crystal & case & functional & remark & result \\
\hline
Ga-Zn-O in the amorphous phase (Ga:Zn at. ratio 1:2) & O atom (bonded to 4 Zn; 3.64 Å from the defect) at an O vacancy holding one H (charge +1; as H on metal; the missing O was bonded to 4 Zn; nearest metals Zn at 1.7 Å, Zn at 1.9 Å, Zn at 2.1 Å, Zn at 2.4 Å and Zn at 3.4 Å) & DFT (r2SCAN) & such values missed their lab check; a learned potential made the glass & quadrupole coupling C_Q of ¹⁷O 2.36 MHz; field-gradient asymmetry η 0.66 \\
amorphous In-Ga-Zn oxide (In:Ga:Zn = 1:4:1) & O atom (bonded to 1 In and 2 Ga; 2.80 Å from the defect) at interstitial H (charge -1; as H on metal; nearest metals In at 1.8 Å, In at 3.0 Å, Ga at 3.1 Å, Ga at 3.2 Å and Ga at 3.2 Å) & HSE06 on r²SCAN geometries & such values missed their lab check; a learned potential made the glass; usually not the lowest form at this charge; includes a lasting rearrangement of the glass & quadrupole coupling C_Q of ¹⁷O 5.99 MHz \\